[r2SCAN] [-111] symmetric tilt GB Σ21(541) of FCC silver (remark: may depend on the cell's size): radius of the largest interstitial hole, to the nearest nucleus = 2.16 Å
[RPBE on rescaled r²SCAN geometries] copper dialuminide in I4/mcm, interstitial O diffusion (remark: not checked against measurements): migration barrier for 3D diffusion without ZPE correction = 1.70 eV, ZPE-corrected 3D migration barrier (ZPE from r2SCAN) = 1.68 eV
[r2SCAN] 4H-SiC (space group P6₃mc) with 1.56% of the C atoms replaced by N (7.6×10²⁰ cm⁻³), periodic array of neutral dopants, site beside 4 Si (quasi-cubic), at the undoped r2SCAN lattice, site symmetry 3m (remark: the same calculation in HSE06 missed its lab check; another form is close in energy, and other methods may prefer it): Δm*_opt/m*_opt due to SOC (rigid-band undoped host, same electron count) = 0.0 %
[HSE06 ΔSCF on r²SCAN+rVV10 geometries] clean α-Al2O3(0001) surface, N atom (bonded to 2 C and Zr) of intact adsorbed Zr(NMe2)4, adsorbate coverage of 0.73 per nm² (remark: not checked against measurements): N 1s CLS (reference: N coordinated to 2 C and 1 Zr in a free Zr(NMe2)4 molecule) = -0.07 eV
[r²SCAN+rVV10] Al(111) with 3.6 I per nm² on its terrace, etch step *AlI2 + *I → AlI3(g) (the Al is an adatom, and takes I from the terrace), 1.10 nm² cell (remark: another form of the site takes a further ligand with no barrier): ZPE correction to E_a = -0.01 eV, ZPE correction to the reaction energy with products fully separated = 0.00 eV
[CCSD(T)//ωB97X-D3(BJ)] Al(NCO) + Cl⁻ channel of DEA to gaseous AlCl(NCO) (remark: not checked against measurements): thermochemical reaction threshold ΔE(0 K) = -0.51 eV
[HSE06-D3(BJ)//r²SCAN+rVV10] amorphous InGaZnO4 with 6.9 OH/nm², reaction O-H* + O-HfCl3* → (O)2HfCl2* + HCl (later ligand exchange; following O-H* + HfCl4 → O-HfCl3* + HCl; the grafted Hf is bonded to one O and one OH of the surface), in-plane supercell area 1.16 nm² (remark: not checked against measurements; one patch of a glass that a learned potential made): reaction energy with products at infinite separation = 1.56 eV, E_rxn to the isolated products, best site sampled = 1.46 eV
[r²SCAN with HSE06 band edges + a hydrogenic model with r²SCAN's band mass] tetragonal lead titanium oxide, Nb_Ti defect, best-case growth conditions for incorporation, μ_Nb = -3.69 eV and μ_Ti = -4.66 eV with the elemental standard states as zero (remark: not checked against measurements): defect formation energy of the 0 charge state for E_F at the valence band edge = 1.24 eV
[rev-vdW-DF2] H on S's site in free-standing monolayer GaS (remark: not checked against measurements): neutral formation energy from H2 gas and α-S = 3.10 eV
[RPBE ΔSCF on r²SCAN+rVV10 geometries] pristine molybdenum (110) substrate, N atom (bonded to 2 C and Hf, and to Mo of the surface; one of 3 alike) of intact adsorbed Hf(NMe2)4, adsorbate coverage of 0.89 per nm² (remark: not checked against measurements): N 1s core-level shift relative to N bonded to 2 C and Hf in gas-phase Hf(NMe2)4 (adsorbate-free surface's work function added) = 0.27 eV
[HSE06] monoclinic hafnium dioxide, P_O defect, 4e site, 3×Hf + 1×O coordination, d_avg = 2.19 Å, μ_i = μ_i(pure element) (remark: an unsure finite-size correction; not checked against measurements): defect formation energy of the +5 charge state for E_F at the valence band edge = -5.90 eV
[rev-vdW-DF2] N2 adsorbed on Ru(10-11): closest N(ads)–Ru(surf) contact = 2.01 Å, N–N bond distance in the adsorbate = 1.28 Å
[r²SCAN on HSE06 geometries] HfZrO4 in Pc, N on O's site, polar orthorhombic phase, Hf and Zr in alternate (001) planes, charge +2, spin 1/2, on the O site with 2 Hf and 1 Zr at a mean 2.11 Å, about C1 symmetry, nucleus: O with 1 N at 1.38 Å, 2 Hf at 2.21 to 2.29 Å and 1 Zr at 2.45 Å, 1.38 Å from the atom with the most spin (remark: in a test radical the isotropic part was over 25% off the all-electron value): isotropic part of the ¹⁷O hyperfine tensor = -24.0 MHz, anisotropic ¹⁷O hyperfine coupling constant b (A∥ = a + 2b) = -24.5 MHz
[transition-state theory on optB88-vdW//r²SCAN+rVV10] bare (100) face of TiN, reaction [C4H9O3P]H* + Hf(NMe2)4 → [C4H9O3P]Hf(NMe2)3* + HNMe2 (Hf(NMe2)4 = tetrakis(dimethylamido)hafnium) at a full inhibitor layer of butylphosphonic acid (bound by BuPO3H2 → PC4H10O3* + ½ H2; 5.6 per nm²), 1.78 nm² periodic slab, gas held at 10 Pa (remark: not checked against measurements; from a constrained structure, not a true saddle; with estimated vibrations): log10 of the reactive uptake coefficient at 250 °C = -70.8
[DD-PBE0] single O2 molecule in an interstitial position in amorphous In2O3, mean over near-void sites (remark: a learned potential made the glass; not checked against measurements, and a related check on crystals missed): effective U of the defect = 0.22 eV
[ωB97M-V/SMD//B3LYP-D4] HF2⁻-induced splitting of Si(GeH3)2(OH)-GeH3 (SiGe model cluster) at its Si–Ge bond under aqueous conditions, 3 additional explicit H₂O, etchant at 1 mol L⁻¹, associative reaction path (remark: this method missed its lab check): reactant complex (RC) electronic energy relative to infinitely separated reactants = -44.2 kJ mol⁻¹, ΔE_el(separated reactants → TS1, Si–F formation + 2 H transfers) = -9.1 kJ mol⁻¹, electronic energy of formation of the first intermediate (adduct) from the isolated reactants = -21.9 kJ mol⁻¹, electronic energy of TS2 (Si-Ge bond cleavage) relative to the separated reactants = -10.4 kJ mol⁻¹, electronic energy ΔE of the third TS (transfer of H) measured from the isolated reactants = 11.4 kJ mol⁻¹, electronic energy of the third intermediate relative to the separated reactants (with the bond broken and a new group on the center) = 11.9 kJ/mol
[LAK] Zr5Sb3P in P6_3/mcm, crystal structure from r2SCAN: ⟨v_F⟩ = 3.46 ×10⁵ m/s
[HSE06 ΔSCF on r²SCAN+rVV10 geometries] SiO2(101) (α-cristobalite, single SiOH: 4.9 nm⁻²), Cl atom (in C4H9Cl2HfO; bonded to Hf; one of 2 alike) of the adsorbed product of the step O-HfCl3* + tBuOH → O-HfCl2(OtBu)* + HCl (earlier: HfCl4 binds at O-H and loses Cl as HCl), adsorbate coverage of 0.61 per nm² (remark: its lab check passed, but had no case like this; the product may have lower forms): binding energy E_b of the chlorine 2p3/2 level with respect to the vacuum level of the surface without adsorbates (calibrated to one measured line) = 204.41 eV
[rev-vdW-DF2] N2H4 adsorbed on Ir(111): ΔZPE of adsorption = 0.09 eV, adsorbate net charge from Bader charge analysis = 0.30 e, ΔΦ upon adsorption (1 adsorbate per 1.03 nm²) = -1.64 eV, maximum harmonic vibrational wavenumber of the adsorbate = 3375 cm⁻¹
[r²SCAN+rVV10] parallel-stacked 4-layer MoSe2 with an AbA BcB AbA BcB sequence, stacking order: bottom → top, anions: uppercase, doping: symmetric dual gate, carrier temperature: 300 K, geometry: fixed (remark: not checked against measurements): fraction of carriers in layer 3 from the bottom at a hole density of 1×10¹³ cm⁻² = 0.35, fraction of carriers in layer 4 from the bottom at a hole density of 1×10¹³ cm⁻² = 0.12, fraction of carriers in layer 1 from the bottom at a hole density of 0.3×10¹³ cm⁻² = 0.11, fraction of carriers in layer 2 from the bottom at a hole density of 0.3×10¹³ cm⁻² = 0.43, fraction of carriers in layer 3 from the bottom at a hole density of 0.3×10¹³ cm⁻² = 0.36, fraction of carriers in layer 4 from the bottom at a hole density of 0.3×10¹³ cm⁻² = 0.10
[HSE06 band edges on the r²SCAN+rVV10 line-up] a shorted capacitor of polar (Pca21) HfO2 (001) between Cu(111) electrodes, 8 cation planes thick, fcc Cu strained to fit the film, abrupt single-domain model, polarization counted from cubic fluorite (remark: this method missed its lab check; the electrode is strained by up to 5.3%): electron injection barrier at the electrode from which the polarization points away = 2.96 eV, electron barrier height for polarization directed toward the interface = 3.21 eV, E_F − E_V at the interface that the polarisation points away from = 3.21 eV, φ_Bp at the interface where P points from the film into the electrode = 2.96 eV
[r2SCAN] SiO2/Si(110), Si dangling bond (backed by three Si, a centre of the Pb family) near the interface, 0.9 Å into the Si from interface 1, total charge 0, reaction: Si• + NH3 → Si-NH2 + H (remark: one path at one site in one model; the released atom ends up bonded, not free; an end point may not be fully relaxed; not checked against measurements): final-state energy on the reaction path, measured from the unreacted neutral dangling bond and isolated NH3 = 0.37 eV
[optB88-vdW//rev-vdW-DF2] W(CO)3 adsorbed on Si-terminated tetragonal WSi2(112) (remark: the same calculation in rev-vdW-DF2 missed its lab check): E_form using solid W and CH4, H2O and H2 gases as references = 3.76 eV
[PBEsol ΔSCF on r²SCAN+rVV10 geometries] bare CoSi2(111), ending in a Si-Co-Si trilayer, Hf atom (bonded to 4 N, and to 3 Co of the surface) of intact adsorbed Hf(NMe2)4, coverage 0.91 per nm² (remark: its lab check passed, but had no case like this; its calibration, in a metal, may not carry over; less sure for a transition metal in a compound): binding energy E_b of the hafnium 4f7/2 level with respect to the Fermi energy after calibration to one experimental line = 15.59 eV
[r2SCAN] m-zirconium oxide, Pd_Zr defect, minimum-energy configuration at every charge state (remark: not checked against measurements): (0/1-) CTL above the VBM = 1.77 eV, pressure coefficient of the (0/-1) charge transition level with respect to the valence band edge = 31 meV/GPa, pressure coefficient of E_C − ε(0/-1) = -30 meV/GPa
[B2GP-PLYP-D3(BJ)//ωB97X-D3(BJ)] gaseous SeCl, name: selenium monochloride: adiabatic electron affinity (AEA) = 2.37 eV
[PBEsol on HSE06 geometries] diamond cubic elemental silicon in Fd-3m, In_Si defect, 0 charge state, S = 1/2, symmetry close to Cs (remark: the cell is far too small for this state): total spin-up minus spin-down population of the In atoms = 0.04 electrons, total spin-up minus spin-down population of the Si atoms = 0.96 electrons
[PBEsol + Landauer transport] fcc Cu(111) / 6 atomic planes of Ta-terminated anti-CdI2-type Ta2N(0001) / fcc Cu(111) junction, lowest layer named first, shared in-plane supercell holding 13:9:13 surface cells, peak strain 0.8%, angle between close-packed rows across the lower interface 14°, across the upper 14°, metal on both sides oriented alike (remark: the same calculation in r2SCAN missed its lab check on sharp joins of pure metals; an idealized interface): ASR (area-specific resistance) = 1.70 fΩ m², electron reflection coefficient R (mean) = 65.4 %, specific Landauer conductance (per unit area) = 0.3850 ×10¹⁵ S/m²
[harmonic transition-state theory on r²SCAN+rVV10//rev-vdW-DF2] reaction Ti(CH3NCH2)(N(CH3)2)2(Cp)* → Ti(N(CH3)2)2(Cp)* + CH3NCH2* on Al-terminated Al3Ti(110) (remark: the same calculation in rev-vdW-DF2 missed its lab check on barriers; may include the slab's own magnetism): log10 k_fwd (s⁻¹) at 200 °C = 7.9, log10 k_fwd (s⁻¹) at 300 °C = 8.6, log10 k_fwd (s⁻¹) at 400 °C = 9.2, base-10 logarithm of the per-site reverse rate constant in s⁻¹ at 300 °C and unit coverages = 0.0
[PBE0-D3(BJ)//ωB97X-D3(BJ)] gas-phase dissociative ionization e⁻ + Al(tBu)Cl2 → AlCl2 + tBu⁺ + 2 e⁻ (remark: not checked against measurements): thermochemical reaction threshold ΔE(0 K) = 9.55 eV
[r2SCAN] amorphous mixed oxide of indium, gallium and zinc in the atomic proportions 1:3:2, O atom (bonded to 2 Ga and 1 Zn; 2.58 Å from the defect) at an O vacancy (charge 0; the missing O was bonded to 2 Ga and 1 Zn; nearest metals Ga at 1.5 Å, Ga at 1.8 Å, Zn at 2.7 Å, Ga at 3.4 Å and Zn at 3.5 Å) (remark: such values missed their lab check; a learned potential made the glass): ¹⁷O NMR quadrupolar coupling parameter C_Q = 4.75 MHz, EFG asymmetry parameter η = 0.72
[LC-ωPBE-D3(BJ)/SMD//B3LYP-D4 with no outer waters] aqueous conversion of [Cu(H3SiO4)2(H2O)4] (octahedral, doublet, ligand bound by 2 O, protonated at O ×6) to [Cu(H3SiO4)2(H2O)2] (square planar, doublet, ligand bound by 2 O, protonated at O ×6), balanced by liquid water; ligand, in any protonation state: silicate (remark: not checked against measurements): standard Gibbs energy difference (products − reactants) at 25 °C = -23.9 kJ mol⁻¹